First-principles data

Calculations on Cd2Hg4Se7Te5Zn6 (No. 5) with r2SCAN yield a formation energy from the elements of -0.53 eV atom⁻¹.
With r²SCAN50, we obtain for a neutral Pd vacancy (V_Pd) (4-fold site) in O6Pd3Zn (No. 65) (supercell of 40 atoms) a calculated energy gap between occupied and unoccupied states of 3.404 eV, a net spin magnetic moment per cell of 2 μ_B and a maximum spin magnetic moment on a single atom of 0.597 μ_B.
With HSE06, we obtain for neutral Ta on the Ti site (Ta_Ti) in C4NbTaTi2 (No. 47) (supercell of 32 atoms) a DOS within ~0.4 eV of E_F of 0.227 states/eV per atom.
With PBEsol, we obtain for a Lu-for-La substitution (Lu_La) in BaLa2O6Ru (No. 148) (sublattice concentration 1/8) an energy of substitution of 0.11 eV.